Computed values

## dissociation of adsorbed CH3CH(CH3)OH into adsorbed CH3C(CH3)OH and H on Mo(110) at an EtCp precoverage of 2.3 nm⁻², cell cross-section 1.75 nm^2
rev-vdW-DF2 results
TS C···H distance (bond cleavage): 1.66 Å
abs(ν_imag) at the TS, rigid slab: 714 1/cm
q_ads(TS), net Bader charge: -0.51 e
ΔZPE‡ (forward): -0.20 eV

## the reaction Ru(EtCp)(dmpd)* → Ru(cyclo[C(CH2CH3)CCHCHCH])(dmpd)* + H* on Ru(10-15) precovered with 5.9 NH per nm², 1.69 nm² cell, dmpd: 2,4-dimethylpentadienyl
rev-vdW-DF2 results
remark: the layer rearranges into a higher form than its reference, and a lower one may exist; the search may have missed a lower arrangement of the layer
TS C···H distance (bond cleavage): 1.49 Å
abs(ν_imag) at the TS, rigid slab: 671 1/cm
q_ads(TS), net Bader charge: -0.75 e
ΔZPE‡ (forward): -0.21 eV

## reaction Sc(Me-amd)Cp2* → Sc(CH3NC(CH3)NCH2)Cp2* + H* on Al/Sc-terminated Al3Sc(111) precovered with 10.3 Sc per nm², 2.03 nm² cell, Me-amd: N,N'-dimethylacetamidinate
rev-vdW-DF2 results
remark: further bonds break past the saddle
TS C···H distance (bond cleavage): 1.52 Å
abs(ν_imag) at the TS, rigid slab: 804 1/cm
ΔZPE‡ (forward): -0.10 eV

## *CH3CHCH → *CH3CCH + *H over Ir(100)
rev-vdW-DF2 results
TS C···H distance (bond cleavage): 1.41 Å
abs(ν_imag) at the TS, rigid slab: 618 1/cm
q_ads(TS), net Bader charge: -0.26 e
ΔZPE‡ (forward): -0.10 eV

## the reaction CH2OH* → CHOH* + H* on Si-terminated ZrSi2(021) (axes c < a < b)
rev-vdW-DF2 results
TS C···H distance (bond cleavage): 1.61 Å
abs(ν_imag) at the TS, rigid slab: 1112 1/cm
q_ads(TS), net Bader charge: -1.13 e
ΔZPE‡ (forward): -0.17 eV

## CH4* → CH3* + H* step on a θ-CuAl2(101) slab with mixed Al/Cu termination
rev-vdW-DF2 results
TS C···H distance (bond cleavage): 1.61 Å
abs(ν_imag) at the TS, rigid slab: 1061 1/cm
q_ads(TS), net Bader charge: -0.54 e
ΔZPE‡ (forward): -0.17 eV

## the reaction Co(Me-amd)2* → Co(CH3NC(CH2)NCH3)(Me-amd)* + H* on Si-terminated CoSi2(111) precovered with 8.1 H per nm², 1.49 nm² cell, Me-amd: N,N'-dimethylacetamidinate
rev-vdW-DF2 results
remark: the layer has a lower arrangement that the search missed
TS C···H distance (bond cleavage): 1.81 Å
abs(ν_imag) at the TS, rigid slab: 521 1/cm
q_ads(TS), net Bader charge: -1.72 e
ΔZPE‡ (forward): -0.17 eV

## Ti(CH3)Cl3* → Ti(CH2)Cl3* + H* step on Si-terminated C54-TiSi2(111) at an H precoverage of 17.6 nm⁻², cell cross-section 1.36 nm^2
rev-vdW-DF2 results
remark: the layer has a lower arrangement that the search missed; the surface itself rearranges; the layer rearranges into a higher form than its reference, and a lower one may exist; the search may have missed a lower arrangement of the layer; may include a further rebuilding of the surface
TS C···H distance (bond cleavage): 1.66 Å
abs(ν_imag) at the TS, rigid slab: 1148 1/cm
q_ads(TS), net Bader charge: -1.27 e
ΔZPE‡ (forward): -0.16 eV

## CH3NCH(a) → CH3NC(a) + H(a) on the Si-terminated (110) face of Mo5Si3
rev-vdW-DF2 results
remark: the barrier may be too low, as DFT didn't follow the whole path; a much lower path may exist
TS C···H distance (bond cleavage): 1.72 Å
abs(ν_imag) at the TS, rigid slab: 229 1/cm
q_ads(TS), net Bader charge: -0.49 e
ΔZPE‡ (forward): -0.18 eV

## reaction Rh(EtCp)(CO)2* → Rh(cyclo[C(CHCH3)CHCHCHCH])(CO)2* + H* on Rh(111) precovered with 10.2 O per nm², cell cross-section 1.57 nm^2
rev-vdW-DF2 results
remark: the barrier may be far too high, as the path may not begin at the reactant's lowest pose
TS C···H distance (bond cleavage): 1.76 Å
abs(ν_imag) at the TS, rigid slab: 571 1/cm
q_ads(TS), net Bader charge: 0.43 e
ΔZPE‡ (forward): -0.20 eV

## bond-breaking step that turns adsorbed CH3CH(CH3)C(CH3)CH3 into adsorbed CH3C(CH3)C(CH3)CH3 plus hydrogen adatom on Al/Ru-terminated RuAl(110)
rev-vdW-DF2 results
TS C···H distance (bond cleavage): 1.43 Å
abs(ν_imag) at the TS, rigid slab: 475 1/cm
q_ads(TS), net Bader charge: -0.26 e

## reaction CH4* → CH3* + H* on Si-terminated tetragonal MoSi2(112) precovered with 6.5 CH3 per nm², cell cross-section 1.24 nm^2
rev-vdW-DF2 results
remark: the layer has a lower arrangement that the search missed; the surface itself rearranges; may include a further rebuilding of the surface
TS C···H distance (bond cleavage): 1.52 Å
abs(ν_imag) at the TS, rigid slab: 1342 1/cm
q_ads(TS), net Bader charge: -0.49 e
ΔZPE‡ (forward): -0.13 eV